Calculated properties

[N12] monoclinic Sc6Ni3Zn3BC2 [C2/m]: DOS within ~0.4 eV of EF = 0.769 states/eV per atom
[BEEF-vdW] rhombohedral V3Cr2 [R-3m], on the lattice of V3Mo2: DOS within ~0.2 eV of EF = 1.272 states/eV per atom
[r²SCAN] trigonal AlScPt2Ga2 [P-3m1]: V/N = 16.1 Å3/atom
[r²SCAN] tetragonal Ag3Zn2F7 [I4/mmm], at 4 GPa: directional harmonic mean hole mass ⟨1/mh*⟩⁻¹ = 3.786 m0